ferroelectric orthorhombic hafnium oxide, C(O) defect, 4-fold Hf-coordinated O site, mean distance 2.18 Å, total magnetic moment 0 μB for q = +4 and 1 μB for q = +3, metastable configuration for q = +3 by HISS + one-dimensional multiphonon theory with HSE06 coupling (remark: it has rearranged away from the named sites; from an extrapolated curve; near or past the s-wave limit, so it only shows fast capture; such values missed their lab check badly, and real capture can be far faster) => direct multiphonon electron capture cross-section at 300 K, charge state +4 1.1e-13 cm²
short-circuited Pt(111)/Hf₀.₅Zr₀.₅O₂(111)/Pt(111) capacitor with the film in the ferroelectric Pca2_1 phase, single-domain ordered-alloy film of 8 cation layers, abrupt interfaces, fcc-Pt coherently strained to the film, cubic fluorite as the polarization reference by r²SCAN+rVV10 (remark: not checked against measurements; an electrode reconstructed) => zero-field surface-normal polarization of the local structure at mid-thickness (cubic fluorite taken as P = 0) 31.8 μC cm⁻², D at the film center 31.8 μC cm⁻², out-of-plane strain at the film center relative to bulk with the same in-plane lattice parameters 0.0 %
Al(111) (clean surface), N atom (in H3N2; bonded to 2 H and N, and to Al of the surface) of the adsorbed product of the step N2H4 → NHNH2* + H* (N2H4 dissociates at a bond to H), surface coverage 0.91 nm⁻² by r²SCAN ΔSCF on r²SCAN+rVV10 geometries (remark: not checked against measurements; the product may have lower forms) => N 1s CLS (reference: N bonded to 2 H and N in N₂H₄ gas, adsorbate-free surface WF added) -0.82 eV, nitrogen 1s binding energy shift excluding final-state relaxation (measured from N with 2 H and one N as bonded neighbours in N₂H₄ vapour, aligned to the vacuum level by adding the adsorbate-free work function) 2.83 eV, N 1s binding-energy shift due to final-state screening (relative to N with bonds to 2 H and N in N₂H₄ vapour, after adding the adsorbate-free surface's work function) -3.65 eV
Rh(111) (clean surface), C atom (bonded to 3 C and Ru) of intact adsorbed Ru(EtCp)2, surface coverage 1.01 nm⁻² by r²SCAN ΔSCF on r²SCAN+rVV10 geometries (remark: its lab check passed, but had no case like this; partly dissociated, with a bond stretched by over 18%; a charge-transfer final state, so the main line may lie higher) => binding energy of the C 1s photoemission line (zero at the Fermi level, calibrated using one measured line) 284.70 eV
Si₀.₅Ge₀.₅(100) with OH on the Si atom and H on the Ge atom of every dimer, alternating sides along the row, band of the symmetric N-C stretch of CH3 bonded to N (3 modes per cell) at the reacting site after the step O-H* + Hf(NMe2)4 → O-Hf(NMe2)3* + HNMe2, 1.2 nm² supercell by rev-vdW-DF2 (remark: not checked against measurements; one random arrangement of the alloy; the product may have lower forms) => infrared intensity I_⊥ (per cell, field perpendicular to the surface plane) 140 km/mol
Al(CH₂CHCH₂)(C₂H₅)₂ adsorbate on NiAl(100), Al-terminated by detailed balance with unit sticking on optB88-vdW//rev-vdW-DF2 (remark: the same calculation in rev-vdW-DF2 missed its lab check on binding energies; some starts fell apart, so it may be short-lived) => log10 of the desorption rate constant in s⁻¹ at 200 °C -11.0, log10 of the desorption rate constant in s⁻¹ at 300 °C -5.7, log10 of the desorption rate constant in s⁻¹ at 400 °C -1.9
Al₄Sb₃As [P4̄3m, #215], vanadium-for-Al substitution, ordered phase of the alloy by r²SCAN+rVV10 => net atomic charge of V from Bader analysis, defect charge state 0 1.11 e, net atomic charge of V from Bader analysis, defect charge state -1 0.99 e
CaAu2 [Imma] by RPBE (remark: not checked against measurements) => ħ²ω_p² (Drude, E ∥ a) 33.5 eV², bb component of the squared intraband plasma frequency, (ħω_p,bb)² 19.3 eV², square of the intraband plasma energy along the c axis 28.6 eV²
beta-gallium oxide [C2/m, #12], Os(Ga) defect, charge +1, spin 1, on the Ga site with 6 O at a mean 2.00 Å, about Cs symmetry, nucleus: Ga with 4 O at 1.82 to 1.90 Å, 3.36 Å from the atom with the most spin by PBEsol on HSE06 geometries (remark: the isotropic part lacks core polarization) => Fermi contact term for ⁶⁹Ga 31.0 MHz, ⁶⁹Ga anisotropic hyperfine parameter b (A∥ = a + 2b) 2.00 MHz
a-InGaZnO₄ cooled at a rate of 3 × 10¹² K/s, O atom (bonded to 1 In, 1 Ga and 1 Zn; 2.24 Å from the defect) at an O vacancy (charge +2; the missing O was bonded to 1 In, 1 Ga and 1 Zn; nearest metals In at 2.1 Å, Ga at 2.4 Å, Zn at 2.7 Å, Ga at 3.6 Å and Ga at 3.7 Å) by DFT-r2SCAN (remark: not checked against measurements; a learned potential made the glass; includes a lasting rearrangement of the glass; without the cell's charged background, about 0.2 eV higher per unit of positive charge; with the core hole its sign may differ) => initial-state contribution to the O 1s binding energy shift from the average over O atoms in the defect-free film 0.15 eV, defect-induced initial-state shift in the O 1s binding energy of the same atom 0.64 eV
CuAu-I ordered GaInAs₂ [P4̄m2, #115], Cr(Ga) defect, M_tot = 3 μ_B at q = 0, M_tot = 4 μ_B at q = -1 by HISS (remark: this method missed its lab check) => (0/-1) charge transition level above the VBM 0.28 eV, (0/-1) charge transition level below the CBM 0.66 eV
interstitial H near the interface of SiO2 on 4H-SiC(1-100), 1.8 Å into the amorphous SiO2 from interface 2, bonded to 1 O at charge +1, bonded to 1 C at charge -1, Fermi level at the VBM of 4H-SiC, against H2 molecules by DFT-r2SCAN (remark: one site in one model; the H stays a proton, with its electrons on the stack's own atoms; not checked against measurements) => defect formation energy in charge state 0 -0.16 eV
germanium [Fd3̄m, #227], ordered alloy with bismuth at a site fraction x = 1/16 on the germanium sublattice, neutral Ge₁₅Bi supercell, space group F4̄3m, uniaxial tension along [111], all other stress components relaxed by DFT-r2SCAN (remark: the structure may change to another form before the highest stress) => volume change at 12.5% tensile strain 9.1 %, volume change at 15% tensile strain 10.3 %, volume change at 17.5% tensile strain 12.3 %, volume change at 18.8% tensile strain 13.2 %, volume change at 20% tensile strain 14.5 %
cobalt disilicide [Fm3̄m, #225], Gaᵢ migration by DFT-r2SCAN (remark: not checked against measurements; a lower, disordered structure isn't counted) => in-plane migration barrier, (010) plane 2.97 eV, migration barrier in all three dimensions 3.01 eV, transition-state solution energy of Ga, highest saddle, vs. elemental bulk Ga 4.67 eV
amorphous Co20Si80, melt-quenched, begun with parallel moments, atoms at rest, two spin channels in parallel by PBEsol + Kubo-Greenwood (remark: this method missed its lab check on glasses; spin mixing could raise it; such Si-rich glasses come out far too low; not fully relaxed; a learned potential made the glass) => electrical resistivity in the T → 0 limit 196 μΩ-cm
Al₇BN₈ [Cm, #8], Pt(Al) defect, ordered alloy, Wyckoff position 4b, coordinated by 4 N at an average distance of 1.90 Å by DD-RSH-CAM => PL FWHM (300 K, hole capture, initial charge -1) 0.65 eV